Formula  Functional  Distance to the nearest W atom (at the easiest hop's saddle) [Å]  Height above the clean surface's outermost atom (at the easiest hop's saddle) [Å]  Bader charge (at the easiest hop's saddle) [e]  Magnitude of its Hirshfeld spin moment (at the easiest hop's saddle) [μB]
one adsorbed Ru atom on a (110)-oriented W substrate compressed by 1.5% along both in-plane directions  r2SCAN+rVV10  2.35  1.87  -0.53  0.00